At the vdW-DF-cx level, tetragonal Sr2TeSe2 [I4/mmm] (at 1 GPa) shows a volume per atom of 29.3 Å³/atom.
According to r2SCAN meta-GGA, Na2ZrSO6 [R-3] has a volume per atom of 10.2 Å³/atom.
According to PET-OMAD-S (machine-learned potential), tetragonal Sc-Pt-Li compound Sc5Pt4Li [P4/mmm] (-2.4% biaxial strain in the (001) plane) has a volume per atom of 17.5 Å³/atom.
According to DFT (PBEsol), rhombohedral manganese chromium iron silicide (Mn3Cr5Fe3Si5) [R3m] (+3% biaxial strain in the (0001) plane) (remark: doubtful) has a volume per atom of 11.5 Å³/atom.
At the DFT (PBEsol) level, tetragonal Ti-Fe-In compound Ti3Fe4In [P4/mmm] shows a volume per atom of 12.9 Å³/atom.
At the PET-OMAD-S (machine-learned potential) level, orthorhombic Ta-Mo compound Ta3Mo5 [Imm2] shows a volume per atom of 16.1 Å³/atom.
According to SevenNet-l3i5 (machine-learned potential), tetragonal platinum sulfide (Pt4S) [P-42_1c] has a volume per atom of 15.6 Å³/atom.
At the CHGNet 0.3.0 (machine-learned potential) level, rhombohedral manganese molybdenum nitride (Mn2MoN) [R3m] (-2% biaxial strain in the (11-20) plane) shows a volume per atom of 11.0 Å³/atom.
According to PET-OMat-S (machine-learned potential), HfIr7 [Fm-3m] has a volume per atom of 15.0 Å³/atom.
According to DFT (PBEsol), trigonal Pt-Ag-Au-In compound PtAg3Au3In5 [P3m1] has a volume per atom of 21.1 Å³/atom.
According to PET-OMat-S (machine-learned potential), B5Al2Sb7 [I-4m2] has a volume per atom of 21.4 Å³/atom.
At the WC level, trigonal magnesium cadmium beryllium sulfide (MgCdBe2S4) [P3m1] shows a volume per atom of 18.6 Å³/atom.
At the MS-PBEl level, hexagonal Cu-Sn compound Cu2Sn [P6_3/mmc] shows a volume per atom of 15.5 Å³/atom.
At the HSE06 hybrid DFT level, triclinic SrCaTeO5 [P1] shows a volume per atom of 15.8 Å³/atom.
According to DFT (PBEsol), CsRbNaAs [P63mc] (at 2 GPa) has a volume per atom of 32.9 Å³/atom.
At the rev-vdW-DF2 level, monoclinic tantalum tungsten sulfide (TaW2S6) [Cm] shows a volume per atom of 18.2 Å³/atom.